HfN3TiV in P-3m1 (P-3m1 atomic arrangement with 33% mixed pairs) was studied in r2SCAN+rVV10, where its density of electronic states g(E) within roughly 0.4 eV on either side of the Fermi level equals 0.523 states/eV per atom.
WTaS4 in P-3m1 was studied in SCAN, where its density of electronic states g(E) within roughly 0.4 eV on either side of the Fermi level equals 0.306 states/eV per atom.
CGe2Si2Ta in P3m1 ((0001)-plane biaxial strain: -4.5%) was studied in PBEsol, where its density of electronic states g(E) within roughly 0.4 eV on either side of the Fermi level equals 0.408 states/eV per atom.
Lu5Sn3 in P6_3/mcm was studied in r²SCAN (remark: doubtful: the average over energy may be far from the value at the Fermi level itself, and can even change the other way), where its density of electronic states g(E) within roughly 0.4 eV on either side of the Fermi level equals 0.476 states/eV per atom.